Simulation summary

We ran scalar-relativistic ωB97M-V on an isolated pair of neutral Ti and Bi atoms (lowest electronic state found, relative to the separate atoms) (remark: not checked against measurements; lacks spin-orbit coupling, which matters here) and found that its pair potential V(r) at r = 1.1 Å is 135.2 eV, its pair potential V(r) at r = 1.2 Å is 91.96 eV, its pair potential V(r) at r = 1.3 Å is 61.88 eV, its pair potential V(r) at r = 1.4 Å is 41.67 eV, its pair potential V(r) at r = 1.5 Å is 28.22 eV and its pair potential V(r) at r = 1.6 Å is 18.83 eV. We ran HISS on an O₂Ge≡Ge• centre near the GeO₂/Ge(001) interface, model 2 (1.1 Å into the amorphous GeO2 from interface 1, total charge +1, reaction: Ge-H + H on an anion → bare Ge + H2) (remark: one path at one site in one model; the bonds that change differ from those named; not checked against measurements) and found that its reactant-state energy measured from the separated neutral dangling bond, H₂ in vacuum and a hole at the valence band maximum of germanium is -1.80 eV, its relative energy of the transition state (zero: isolated neutral dangling bond + gaseous H₂ + hole at the top of the Ge valence band) is -0.11 eV and its final-state energy minus the summed energies of the lone neutral dangling bond, gas-phase H₂ and a hole at the Ge valence band edge is -0.77 eV. When the complex formed by a H interstitial and a vacancy in diamond-cubic germanium (net spin 1 μB at charge -2 and 0 μB at charge -3) is calculated with HISS (remark: the carrier changes its orbital on the way; such barriers missed their lab check, and real ones can be far lower), the classical electron capture barrier at charge -2 from the configuration coordinate diagram is 0.01 eV, the Marcus barrier for electron capture in charge state -2 is 0.02 eV and the Marcus activation energy for hole capture by the defect in charge state -3 is 0.81 eV. When an O atom (neighbours Zn at 1.95 Å (which has 4 O), Ga at 1.96 Å (5 O), Zn at 2.05 Å (5 O), In at 2.13 Å (5 O); 2.54 Å from the defect) at interstitial H (charge -1; as H on metal; nearest metals Zn at 1.7 Å, In at 1.8 Å, Ga at 2.9 Å, Zn at 3.0 Å and In at 3.2 Å) in amorphous InGaZnO4 is calculated with HSE06 on r²SCAN geometries (remark: such values missed their lab check; a learned potential made the glass; usually not the lowest form at this charge; includes a lasting rearrangement of the glass), the ¹⁷O quadrupolar coupling constant C_Q is 2.10 MHz and the asymmetry parameter of the nuclear quadrupole interaction is 0.51. When the gas-phase dissociation InMeI → InI + CH3 is calculated with CCSD(T)//ωB97X-D3(BJ) (remark: not checked against measurements), the energy required to break the bond at T = 0 K is 0.61 eV. When a Cu interstitial in HZO (HfZrO₄) in P2₁, #4 (an ordered alloy) is calculated with HSE06 (remark: a lower state may be missing; the carriers may be the host's own; a further charge may be stable; this method missed its lab check), the highest stable charge state is 3 e and the minimum stable charge q_min is -1 e. We ran r²SCAN on an O atom (bonded to 1 In and 3 Zn; 3.09 Å from the defect) at an O vacancy holding one H (charge -1; as H on metal; the missing O was bonded to 1 In and 3 Zn; nearest metals In at 1.4 Å, Zn at 1.8 Å, Zn at 2.1 Å, Zn at 2.7 Å and Zn at 3.3 Å) in amorphous indium-zinc oxide (1:3 In:Zn) (remark: not checked against measurements; a learned potential made the glass; it may ionize in a larger cell; metals trap two of the electrons, and in HSE06 such forms are almost never as stable as charge +1; without the cell's charged background, about 0.2 eV higher per unit of positive charge; with the core hole its sign may differ) and found that its O 1s binding energy shift in the initial-state approximation, relative to the O mean in the pristine film is -0.10 eV and its O 1s binding energy shift in the initial-state approximation, relative to the same atom without the defect is 0.04 eV. We ran RPBE//rev-vdW-DF2 on the PH₂* → PH* + H* step on the Si-terminated IrSi(011) slab (axes b < a < c) (remark: not checked against measurements) and found that its ΔE of reaction with adsorbates at infinite separation is -0.06 eV. We ran r²SCAN ΔSCF on r²SCAN+rVV10 geometries on a surface O atom (bonded to Si; accepting an H bond from N, accepting an H bond from O; 0.1 Å below the adsorbate-free surface's top heavy atom) beside reacted HNEt2 (turned into C4H12N (with H from the slab, with no bond to the surface)) on OH-terminated amorphous SiO₂ (4.1 OH nm⁻²) (coverage 0.69 per nm²) (remark: its lab check passed, but had no case like this; one small patch, and a learned potential made the glass; the surface is metastable, as it has a lower form; other products may be lower) and found that its EB(O 1s) (adsorbate-free surface E_vac = 0, calibrated to one experimental line) is 536.15 eV, its O 1s core-level shift with respect to the substrate line is -2.05 eV, its initial-state term of ΔEB(O 1s) relative to the substrate line is -1.75 eV and its final-state component of the O 1s CLS (referenced to the substrate line) is -0.30 eV. When a surface Cu atom (bonded to 9 Cu, and to N of the adsorbate; 0.1 Å above the adsorbate-free surface's top heavy atom; one of 3 alike) beside adsorbed atomic N on clean Cu(111) (coverage 1.14 per nm²) is calculated with r²SCAN+rVV10, the length of the shortest copper–copper bond is 2.47 Å, the maximum bond distance r_max(Cu–Cu) is 2.67 Å and the substrate–adsorbate bond distance d(Cu–N) is 1.82 Å. We ran HSE06 on substitutional F in carbon (C) in Fd-3m, #227 (net spin 0 μB at charge +1 and 1 μB at charge 0) (remark: such values missed their lab check) and found that its emission linewidth at 0 K for electron capture by the +1 charge state is 0.36 eV and its emission bandwidth at 0 K for hole capture by a center of charge 0 is 0.14 eV. We ran r²SCAN + T-matrix and Boltzmann transport on a W substitutional on Al in zinc-blende aluminum phosphide in F-43m, #216 (charge +1, 2 unpaired electrons, no free-carrier scattering, 1e20 defects/cm³) (remark: this method missed its lab check on dopants that give free carriers; the defect's scattering is probably a little low; leaves out scattering by the defect's spin or reorientation) and found that its avg. phonon-defect scattering rate (ΔIFC only, f = 1 THz) is 0.033 ns⁻¹, its avg. phonon-defect scattering rate (ΔIFC only, f = 1.5 THz) is 0.18 ns⁻¹, its avg. phonon-defect scattering rate (ΔIFC only, f = 2 THz) is 0.65 ns⁻¹, its avg. phonon-defect scattering rate (ΔIFC only, f = 3 THz) is 4.4 ns⁻¹, its avg. phonon-defect scattering rate (ΔIFC only, f = 4 THz) is 16 ns⁻¹ and its avg. phonon-defect scattering rate (ΔIFC only, f = 6 THz) is 29 ns⁻¹. When an F atom (bonded to Si, and to Al of the surface; F-Si 1.73 Å, F-surface Al 1.98 Å) of intact adsorbed SiF4 on F/a-Al₂O₃ at 7.2 F atoms nm⁻² (coverage 0.90 per nm²) is calculated with PBEsol ΔSCF on r²SCAN+rVV10 geometries (remark: its lab check passed, but had no case like this; one small patch, and a learned potential made the glass; the surface is metastable, as it has a lower form; at best metastable, as a reacted form is lower; a bond of the surface opens), the EB(F 1s) (adsorbate-free surface E_vac = 0, calibrated to one experimental line) is 693.27 eV. We ran r²SCAN+rVV10//rev-vdW-DF2 on SiHI₃ on Si-terminated MnP-type RhSi(011), axes b < a < c (remark: the same calculation in rev-vdW-DF2 missed its lab check; some starts fell apart, so it may be short-lived) and found that its adsorption energy E_ads (negative = bound) is -0.93 eV and its formation energy referenced to gas-phase HI, SiH₄ and H₂ is -3.04 eV. We ran B3LYP-D4/C-PCM on the aqueous cleavage of the Si-O bond of Si(OH)3-OSiH3 (a cluster model of SiO2) by water (helped by NH3) (3 further explicit waters, etchant at 1 mol/L, associative path) (remark: this method missed its lab check) and found that its increase in Gibbs energy at 25 °C across the pair of points setting the barrier in ωB97M-V is 66.6 kJ/mol. When the gas-phase EI fragmentation pathway TiHF + e⁻ → TiH + F⁺ + 2e⁻ is calculated with ωB97M-V//ωB97X-D3(BJ) (remark: not checked against measurements), the thermodynamic energy threshold E_thr at 0 K is 23.75 eV.